Calculations on V_Mo^0 in ZnMoO4 (P-1, no. 2) (Wyckoff position 2i (0.49, 0.01, 0.24), Mo-rich limit) with r²SCAN yield an E_f of 11.22 eV.

Calculations on Vac_Al^0 in VNi3Al2 (P4/mmm, no. 123) (Al-rich growth conditions) with r²SCAN yield an E_f of 2.71 eV.

Calculations on V_S^0 in AgZnAsS3 (Cc, no. 9) (4a site (0.38, 0.37, 0.15), S-rich conditions) with r²SCAN yield an E_f of 1.85 eV.

With r²SCAN+rVV10, we obtain for V_Rb^0 in Rb3BAs2 (C2/c, no. 15) (4e site (0, 0.15, 0.25), under Rb-rich conditions) an E_f of 2.20 eV.